DFT results

The (110) surface of PtNiSi (F-43m) (7.8 Å film) was studied in GGA-PBEsol, where its surface energy per unit area equals 1.8 J/m^2. Within vdW-DF-cx, a (11-20)-oriented surface of NiPt (P-6m2) (5.4 Å thick layer) (remark: doubtful: it includes the strain energy of another functional's geometry) is found to have a surface energy per unit area of 2.6 J/m^2. A (10-10)-oriented surface of layered hexagonal AlN (11.5 Å thick layer) was studied in CHGNet 0.3.0 (machine-learned potential), where its surface energy per unit area equals 1.4 J/m^2. Within WC, a (0001)-oriented surface of Te-I (7.9 Å thick layer) (remark: doubtful: it includes the strain energy of another functional's geometry) is found to have a surface energy per unit area of 0.7 J/m^2. A (11-20)-oriented surface of TiNbC2 (R-3m) (6.2 Å thick layer) was studied in MACE-MPA-0 (machine-learned potential), where its surface energy per unit area equals 3.0 J/m^2. Within GGA-PBEsol, a (10-10)-oriented surface of Zn6As3BrCl2 (P31m) (18.5 Å thick layer) is found to have a surface energy per unit area of 0.1 J/m^2. The (110) surface of rutile SnO2 (P42/mnm) (10.1 Å film) was studied in GGA-PBEsol, where its surface energy per unit area equals 1.2 J/m^2. Within vdW-DF, a (1 1 0)-oriented surface of zinc-blende CdTe (9.1 Å thick layer) (remark: doubtful: it includes the strain energy of another functional's geometry) is found to have a surface energy per unit area of 0.3 J/m^2.